| Compound | Space group | System | Functional | Remark | Result |
|---|---|---|---|---|---|
| amorphous In₂O₃ | - | In atom (bonded to 5 O; 2.94 Å from the defect) at an O vacancy holding two H (charge 0; as two H on metals; the missing O was bonded to 4 In; nearest metals In at 2.1 Å, In at 2.2 Å, In at 2.4 Å, In at 2.9 Å and In at 3.9 Å) | LAK on r²SCAN geometries | such values missed their lab check, which had only other elements; a learned potential made the glass | ¹¹⁵In nuclear quadrupole coupling constant (C_Q) 255 MHz |
| alpha-quartz GeO2 | P3121 | F on O's site next to a vacancy of Ge, charge 0, spin 1/2, about C1 symmetry, nucleus: F with 1 Ge at 1.71 Å, part of the defect, 2.91 Å from the atom with the most spin | hybrid DFT (HSE06) | - | net unpaired spin inside the atomic Voronoi polyhedron 0.000 electrons |
| the reaction CH2C(CH2)NCHCHN* → CH2C(CH2)N* + CHCHN* on Al-terminated NiAl(100) | - | - | rev-vdW-DF2 | - | breaking N-C bond distance at the TS 1.98 Å; imaginary frequency of the transition state (magnitude, rigid slab) 404 cm-1; net atomic Bader charges summed over the adsorbate in the transition state -3.78 e; ZPVE correction to the forward barrier height -0.11 eV |
| otherwise clean GaP(110) surface | - | reaction Al(CH3)2* → AlCH3* + CH3* (decomposition of an adsorbed fragment; the group's CH3 moves to a surface Ga atom that is bonded to its site, and its Al atom bonds to a surface P atom that is two bonds from its site) at two bonded surface atoms (Ga-CH3 and P-Al(CH3)2), in-plane supercell area of 1.25 nm² | transition-state theory on RPBE//r²SCAN+rVV10 | r2SCAN+rVV10 missed its lab check on barriers; the surface rearranged as it relaxed | log₁₀(k/s⁻¹) from the initial state at 400 °C 9.2; log₁₀(k/s⁻¹) from the initial state at 550 °C 9.9; log₁₀(k/s⁻¹) from the initial state at 700 °C 10.3 |
| Mo((CH3)3CN)2(N(CH3)2)2 adsorbed on Si-terminated tetragonal MoSi2(112) precovered with 4.8 CH3 per nm² | - | in-plane cell area 1.65 nm² | rev-vdW-DF2 | a rough estimate, and no saddle; the path's top lies elsewhere | energy barrier for the molecule to penetrate the adlayer, relative to the gas phase 2.96 eV |
| elementary step Si₃H₈* → SiH₃SiH₂SiH₂* + H* on the Ni/Si-terminated NiSi(111) surface precovered by 1.3 iPr-amd nm⁻² | - | 1.54 nm² cell, iPr-amd: N,N'-diisopropylacetamidinate | rev-vdW-DF2 | getting through the layer probably has a higher barrier | breaking Si-H bond distance at the TS 1.94 Å; imaginary frequency of the transition state (magnitude, rigid slab) 496 cm-1; net atomic Bader charges summed over the adsorbate in the transition state -0.29 e; ZPVE correction to the forward barrier height -0.09 eV |
| atomic O adsorbed on Rh(111) precovered with 2.5 Me-amd per nm² | - | 1.57 nm² cell, Me-amd: N,N'-dimethylacetamidinate | rev-vdW-DF2 | - | shortest O–Rh bond length between adsorbate and surface 2.01 Å |
| gas-phase ligand exchange Nb((CH3)3CN)(N(CH3)2)3 + Al(CH3)2Cl → Nb((CH3)3CN)(N(CH3)2)2Cl + Al(N(CH3)2)(CH3)2 | - | - | PW6B95-D3(BJ)//ωB97X-D3(BJ) | not checked against measurements | ΔH_rxn at 298 K -25.3 kJ/mol |
| the aqueous oxidation of the Si-Ge bond of SiH3-GeH3 (a cluster model of SiGe) by H2O2 with NH3 | - | 3 further explicit waters, etchant at 1 mol/L, its parts already together, multistep oxidation | ωB97M-V/C-PCM//B3LYP-D4 | this method missed its lab check; the change with temperature is unreliable; ωB97M-V's barriers for Ge and SiGe are far above those from measured etch rates | log10 of the Eyring rate constant per bond (s⁻¹) at 80 °C and 1 M preassociated etchant -0.9 |
| alpha-Al2O3 | R-3c | N on O's site next to interstitial Cu, charge 0, atom: Al with 5 O at 1.83 to 2.17 Å and 1 N at 1.85 Å, 1.9 Å from the defect | r²SCAN ΔSCF | such values missed their lab check, which had only other elements | E_B(Al 2p) − E_B(Al 2p, perfect crystal) -0.53 eV; Al 2p BE shift due to initial-state effects, relative to the perfect lattice -0.40 eV; screening contribution to the Al 2p binding-energy shift with respect to the pristine crystal -0.13 eV |
| amorphous phase of In-Ga-Zn-O with 1:2:1 cation stoichiometry | - | O atom (bonded to 1 In, 1 Ga and 2 Zn; 3.38 Å from the defect) at an O vacancy holding one H (charge -1; as H on metal; the missing O was bonded to 1 In, 1 Ga and 1 Zn; nearest metals Ga at 1.6 Å, Zn at 1.7 Å, In at 2.5 Å, Zn at 3.2 Å and Ga at 3.2 Å) | DFT (r2SCAN) | such values missed their lab check; a learned potential made the glass; metals trap two of the electrons, and in HSE06 such forms are almost never as stable as charge +1 | electric quadrupole coupling constant C_Q of the O-17 nucleus 2.51 MHz; electric-field-gradient (EFG) asymmetry η 0.71 |
| AlN | - | B(Al)–Nᵢ center, charge +2, spin 1/2, about Cs symmetry, nucleus: N with 1 B at 1.47 Å and 3 Al at 1.91 to 2.05 Å, 2.38 Å from the atom with the most spin, mean of 2 alike | hybrid DFT (HSE06) | - | nitrogen-14 hyperfine interaction tensor eigenvalue closest to zero 3.86 MHz; intermediate-magnitude principal value of the ¹⁴N hyperfine tensor 3.91 MHz; largest-magnitude principal value of the ¹⁴N hyperfine tensor 9.09 MHz; core contribution to A_iso(¹⁴N) -1.52 MHz |
| Si(100)-(2×1), with one H on each dimer atom | - | etch step (*Si)2(*SiH)Si• + SF4(g) → (*Si)2(*SiH)SiF + SF3(g) (the dangling bond taking F from SF4), 1.18 nm² cell | rev-vdW-DF2//r²SCAN+rVV10 | not checked against measurements; a structure isn't fully relaxed | overall reaction energy (isolated reactants to isolated products) -1.73 eV; energy required to desorb the volatile reaction product 0.31 eV |
| HfO2 | Pca21 | Al on Hf's site next to a vacancy of O, charge 0, spin 1/2, on the O site with 4 Hf at a mean 2.18 Å, about C1 symmetry, nucleus: Hf with 7 O at 2.06 to 2.25 Å, 3.75 Å from the atom with the most spin | DD-PBE0 on HSE06 geometries | hardly checked against measurements for such a metal; the electron may be partly the host's own; the orbital term is left out, and may be large; the isotropic part lacks core polarization | isotropic hyperfine coupling constant of ¹⁷⁷Hf 14.7 MHz; dipolar ¹⁷⁷Hf hyperfine coupling constant T (A∥ = a_iso + 2T) 0.59 MHz |
| Ti(NMe2)4 adsorbed on GaN(0001), with NH2 on three in four of the top Ga atoms and NH3 on the rest | - | intact molecule, surface coverage 0.95 nm^-2 | RPBE-D3//r²SCAN+rVV10 | not checked against measurements; the slab has an unscreened polarization field | E_ad (negative values indicate attraction to the surface) -0.68 eV |
| InAl3P4 | P-43m | Se on P's site, an ordered alloy, in the growth that favours it most, with chemical potentials relative to the elements of -0.83 eV for Se and -0.22 eV for P | r²SCAN with HSE06 band edges + a hydrogenic model with r²SCAN's band mass | not checked against measurements | formation energy in the 0 charge state with the Fermi level at the valence band maximum 1.39 eV |
| amorphous phase of In-Ga-Zn-O with 1:1:2 cation stoichiometry | - | O atom (bonded to 1 In and 3 Zn; 3.30 Å from the defect) at an O vacancy holding two H (charge +2; as one H on metal and a hydroxyl; the missing O was bonded to 2 In and 2 Zn; nearest metals Zn at 1.9 Å, In at 2.2 Å, In at 2.5 Å, Zn at 2.6 Å and Ga at 3.3 Å) | DFT (r2SCAN) | such values missed their lab check; a learned potential made the glass | electric quadrupole coupling constant C_Q of the O-17 nucleus 3.02 MHz; electric-field-gradient (EFG) asymmetry η 0.33 |
| one indium atom incorporated substitutionally on the titanium sublattice 4.2 Å beneath the C49-TiSi₂(021) surface terminated by silicon | - | a<c<b cell choice | BEEF-vdW on rescaled rev-vdW-DF2 geometries | the same calculation in rev-vdW-DF2 missed its lab check on pure metals; the real surface would probably be partly covered by its own adatoms | formation energy of substitutional In at the Ti site relative to InH₃(g) − 3/2 H₂(g) and Ti(s) 3.34 eV |
| clean TiN(100) | - | Br atom (in Br3Si; bonded to Si) of reacted SiBr4 (split into Br3Si (on Ti) and Br (on Ti)), adsorbed at a surface density of 0.86 × 10¹⁴ per cm² | r²SCAN ΔSCF on r²SCAN+rVV10 geometries | not checked against measurements; other products may be lower; a charge-transfer final state, so the main line may lie higher | BE(Br 3d5/2) + Φ(adsorbate-free surface) − BE(Br 3d5/2, Br bonded to Si in SiBr₄ gas) -4.01 eV; Br 3d5/2 BE shift due to final-state effects, referenced to Br bound to Si in SiBr₄ vapor (WF of the adsorbate-free surface added to the BE) -1.85 eV |
| Pt(111) with adsorbed MoCl₅ and no other surface species or termination layer | - | intact molecule, surface coverage 0.94 nm^-2 | vdW-DF2 | the slab relaxes otherwise than in r2SCAN+rVV10; may include a relaxation of the slab itself | shortest bond from adsorbate Mo to surface Pt 2.52 Å |
| hydroxylated hexagonal La₂O₃(0001) surface at a coverage of 10.0 OH nm⁻² | - | C atom (bonded to 3 H and C) of intact adsorbed acetic acid, adsorbed at a surface density of 0.83 × 10¹⁴ per cm² | r²SCAN on r²SCAN+rVV10 geometries | one of several forms of this termination; the surface is metastable, as it has a lower form; at best metastable, as a reacted form is lower; a bond of the surface opens | ground-state partial charge on C from Bader analysis -0.01 e |
| HfSiO₄ | No. 141 | N(O)–Va(O) center, charge +2, Cs symmetry, atom: the defect's N, with 1 Si and 2 Hf as neighbours | DFT (r2SCAN) | - | on-site force constant along the stiffest axis (all other atoms fixed) 30.0 eV/Å²; on-site force constant along the intermediate principal axis (all other atoms fixed) 12.0 eV/Å²; minimum principal value of the onsite force-constant tensor Φ_ii (all other atoms clamped) 7.30 eV/Å² |
| monoclinic ZrO₂ | - | F(O)–Nb(Zr) center, charge +1, spin 1/2, on the O site with 3 Zr at a mean 2.09 Å, about C1 symmetry, nucleus: Nb with 6 O at 1.99 to 2.22 Å and 1 F at 2.23 Å, part of the defect and with the most spin | DD-PBE0 on HSE06 geometries | not checked against measurements | eQV_zz/h of the ⁹³Nb nucleus 97.8 MHz |
| RuAl | No. 221 | scandium diffusion by exchange with a vacancy, substituting for Al, as a complex with a vacant Al site | DFT (r2SCAN) | this method missed its lab check; a structure wasn't relaxed in its final electronic state; an upper bound; the vacancy wasn't relaxed in its final electronic state | extrinsic diffusion activation energy (fixed vacancy concentration) 3.33 eV |